Calculated properties

| Formula | Symmetry | Theory | Result |
|---|---|---|---|
| Sr3ZnN | Pm-3m | r2SCAN+rVV10 | elastic constant C11 86.9 GPa; elastic constant C12 17.5 GPa; elastic constant C44 32.2 GPa |
| hexagonal Ca3Ge(SO4)2(OH)6·3H2O | P63/mmc | r2SCAN | average Bader charge of Ca 1.68 e; average Bader charge of Ge 2.54 e; average Bader charge of H 0.62 e; average Bader charge of S 4.11 e; average Bader charge of O -1.37 e |